formula, case, method, remark, WF shift vs. uncoated substrate [eV]
clean Cu(110) single-crystal surface, "ordered monolayer of the carboxylic acid C5H10O2 (R-COOH → RCOO* + ½ H2, R = butyl), 5.58 molecules per nm², 1 per cell", optB88-vdW on rev-vdW-DF2 geometries, this kind of calculation missed its lab check; such changes were mostly too negative; noisy by about 0.05 eV; a thicker slab binds a little more weakly, -0.15